Within PBE0, the neutral Li vacancy (next to 6 Li, 3 N and 1 O) in rhombohedral Li16Nb2N8O in R-3, #148 (periodic cell with 27 atoms) is found to have a calculated E_LUMO − E_HOMO of 0.000 eV, a total spin magnetic moment of the cell of 1 Bohr magnetons and a largest atomic spin magnetic moment of 0.223 Bohr magnetons.